Computed values

CH3C(ads) on Pt(111), supercell area of 1.29 nm² | r2SCAN+rVV10//rev-vdW-DF2 | average formation energy per adsorbate at a coverage of 9.3 nm⁻², relative to gas-phase CH4 and H2: 1.80 eV | average formation energy per adsorbate at a coverage of 10.1 nm⁻², relative to gas-phase CH4 and H2: 1.94 eV | average formation energy per adsorbate at a coverage of 10.9 nm⁻², relative to gas-phase CH4 and H2: 2.08 eV
atomic Ta adlayer on Si-terminated TaSi2(10-12), supercell area of 1.53 nm² | optB88-vdW//rev-vdW-DF2 (remark: not checked against measurements; the surface itself rearranges; lies above a mixture of thinner and denser layers in rev-vdW-DF2; may be far too high, as forms that rebuild the surface were set aside) | mean formation energy per adsorbate at 5.9 per nm², against Ta(s): 0.37 eV | mean formation energy per adsorbate at 9.8 per nm², against Ta(s): 0.55 eV | mean formation energy per adsorbate at 15.7 per nm², against Ta(s): 0.38 eV
atomic Cl adlayer on Al-terminated Al3Ta(110), supercell area of 1.4 nm² | r2SCAN+rVV10//rev-vdW-DF2 (remark: not checked against measurements; the surface itself rearranges) | average formation energy per adsorbate at a coverage of 7.2 nm⁻², relative to gas-phase Cl2: -2.39 eV | average formation energy per adsorbate at a coverage of 8.6 nm⁻², relative to gas-phase Cl2: -2.36 eV | average formation energy per adsorbate at a coverage of 10.0 nm⁻², relative to gas-phase Cl2: -2.29 eV
cyclopentadienyl (Cp) adlayer on Co/Si-terminated CoSi2(110), supercell area of 1.62 nm² | RPBE//rev-vdW-DF2 (remark: not checked against measurements; the surface itself rearranges) | average formation energy per adsorbate at a coverage of 3.1 nm⁻², relative to gas-phase CH4 and H2: 7.13 eV
atomic N adlayer on Al-terminated Al3Ti(110), supercell area of 1.4 nm² | rev-vdW-DF2 (remark: not checked against measurements; the surface itself rearranges; lies above a mixture of thinner and denser layers in rev-vdW-DF2; may be far too high, as forms that rebuild the surface were set aside) | average formation energy per adsorbate at a coverage of 10.7 nm⁻², relative to gas-phase N2: -1.58 eV | average formation energy per adsorbate at a coverage of 13.6 nm⁻², relative to gas-phase N2: -1.55 eV
adlayer of Cp on Si-terminated TiSi(210) (axes b < c < a), supercell area of 1.95 nm² | optB88-vdW//rev-vdW-DF2 (remark: not checked against measurements; the surface itself rearranges) | average formation energy per adsorbate at a coverage of 3.1 nm⁻², relative to gas-phase CH4 and H2: 4.81 eV | average formation energy per adsorbate at a coverage of 3.6 nm⁻², relative to gas-phase CH4 and H2: 4.94 eV | average formation energy per adsorbate at a coverage of 4.1 nm⁻², relative to gas-phase CH4 and H2: 5.08 eV
atomic F adlayer on Si-terminated Mo5Si3(110), supercell area of 1.01 nm² | r2SCAN+rVV10//rev-vdW-DF2 (remark: not checked against measurements) | average formation energy per adsorbate at a coverage of 1.0 nm⁻², relative to gas-phase F2: -4.06 eV | average formation energy per adsorbate at a coverage of 4.0 nm⁻², relative to gas-phase F2: -4.01 eV | average formation energy per adsorbate at a coverage of 6.0 nm⁻², relative to gas-phase F2: -3.99 eV | average formation energy per adsorbate at a coverage of 8.0 nm⁻², relative to gas-phase F2: -3.94 eV | average formation energy per adsorbate at a coverage of 9.9 nm⁻², relative to gas-phase F2: -3.92 eV | average formation energy per adsorbate at a coverage of 11.9 nm⁻², relative to gas-phase F2: -3.88 eV
adlayer of acac on Al-terminated RuAl(100), 1.07 nm² cell, acac: acetylacetonate | rev-vdW-DF2 (remark: not checked against measurements; lies above a mixture of thinner and denser layers in rev-vdW-DF2) | average formation energy ΔE_form per adsorbed species at 1.9 adsorbates/nm², with gaseous CH4, H2O and H2 as references: 2.85 eV
cyclopentadienyl (Cp) adlayer on Ni/Si-terminated NiSi(111), supercell area of 1.54 nm² | rev-vdW-DF2 (remark: not checked against measurements; a forced packing, past saturation) | average formation energy per adsorbate at a coverage of 4.5 nm⁻², relative to gas-phase CH4 and H2: 5.41 eV | average formation energy per adsorbate at a coverage of 5.2 nm⁻², relative to gas-phase CH4 and H2: 5.78 eV
CH3O(ads) on Rh(211), supercell area of 1.07 nm² | optB88-vdW//rev-vdW-DF2 | average formation energy ΔE_form per adsorbed species at 0.9 adsorbates/nm², with gaseous CH4, H2O and H2 as references: 0.31 eV | average formation energy ΔE_form per adsorbed species at 3.7 adsorbates/nm², with gaseous CH4, H2O and H2 as references: 0.44 eV | average formation energy ΔE_form per adsorbed species at 5.6 adsorbates/nm², with gaseous CH4, H2O and H2 as references: 0.60 eV | average formation energy ΔE_form per adsorbed species at 7.5 adsorbates/nm², with gaseous CH4, H2O and H2 as references: 0.71 eV | average formation energy ΔE_form per adsorbed species at 8.4 adsorbates/nm², with gaseous CH4, H2O and H2 as references: 0.78 eV | average formation energy ΔE_form per adsorbed species at 9.4 adsorbates/nm², with gaseous CH4, H2O and H2 as references: 0.89 eV
CHC(ads) on Ru(10-15), supercell area of 1.35 nm² | r2SCAN+rVV10//rev-vdW-DF2 | average formation energy per adsorbate at a coverage of 8.9 nm⁻², relative to gas-phase CH4 and H2: 2.39 eV
CH overlayer on tetragonal MoSi2(112) with Si termination, supercell area of 1.24 nm² | r2SCAN+rVV10//rev-vdW-DF2 (remark: not checked against measurements) | average formation energy per adsorbate at a coverage of 0.8 nm⁻², relative to gas-phase CH4 and H2: 0.85 eV | average formation energy per adsorbate at a coverage of 3.2 nm⁻², relative to gas-phase CH4 and H2: 1.01 eV | average formation energy per adsorbate at a coverage of 9.7 nm⁻², relative to gas-phase CH4 and H2: 1.32 eV